Calculated properties

DFT-HSE06 predicts that a neutral germanium antisite on the silicon site (next to 1 Ge and 3 Sn) in Sn5Ge3Si6 (P1) (28-atom cell, from the pure elements) (remark: doubtful: it includes the strain energy of another functional's geometry) has a formation energy E_f of -0.13 eV.
DFT-r2SCAN predicts that a neutral missing cadmium atom (site 3 of 4) in Cd4MgS3Se2 (P1) (30-atom cell, from the pure elements) has a formation energy E_f of 4.23 eV.